Computed values

Q: What does optB86b-vdW give for Ca2Mg2SnGe in Imma (remark: doubtful: it includes the strain energy of another functional's geometry)?
A: The mixing energy relative to CaMgSn and CaMgGe in the P4/nmm structure is 13.37 meV per atom.